Task: estimate the GGA-PBEsol result for MoW5Si2 (space group P-4m2).
Answer: calculated electronic band gap 0.00 eV

Q: What does HSE06+D3 give for a 2D slab of HfPtS3Se (space group Pm) (layer count 2)?
A: The calculated electronic band gap is 1.37 eV.

Task: estimate the HSE result for the (101) surface plane of RhCo2Ni2Al5 intermetallic (space group P4/mmm) (d_slab = 5.6 Å).
Answer: calculated electronic band gap 0.00 eV

Task: estimate the r²SCAN result for a (110) film of RuPt3 (about 10 Å thick ({100} on the underlying cubic axes), with Pd for the outermost Pt).
Answer: calculated electronic band gap 0.00 eV

Q: What does r2SCAN+rVV10 give for a 2D slab of PbZnSeTe (space group P3m1) (layer count 2)?
A: The calculated electronic band gap is 0.91 eV.

Q: What does r2SCAN-L give for Ga2BAs2Sb (space group Imm2)?
A: The calculated electronic band gap is 0.81 eV.

Task: estimate the HSE result for the (100) surface plane of Y2ScIn2 intermetallic (space group P4/mbm) (d_slab = 7.8 Å).
Answer: calculated electronic band gap 0.00 eV

Q: What does HSE give for Co6Fe3Al2In intermetallic (space group Immm)?
A: The calculated electronic band gap is 0.00 eV.

Q: What does optB88-vdW give for the (100) surface plane of strontium oxide SrO3 (space group Aea2) (d_slab = 11.7 Å)?
A: The calculated electronic band gap is 2.49 eV.

Task: estimate the HSE result for the (11-20) surface plane of SrZnGa intermetallic (space group P63/mmc) (d_slab = 9.1 Å).
Answer: calculated electronic band gap 0.00 eV

Task: estimate the HSE12s result for the (100) surface of CaRuCoAs2 (space group I-4m2) (7.9 Å film).
Answer: calculated electronic band gap 0.00 eV

Q: What does HSE give for the (110) surface plane of Y5Pd4In intermetallic (space group P4/mmm) (d_slab = 4.9 Å)?
A: The calculated electronic band gap is 0.00 eV.